Simulation summary

1. InAlGaAs$_{2}$Sb in Cm: HSE06 mixing energy relative to InGa$_{2}$As$_{2}$Sb and InAl$_{2}$As$_{2}$Sb in the Cm structure 6.746 meV atom⁻¹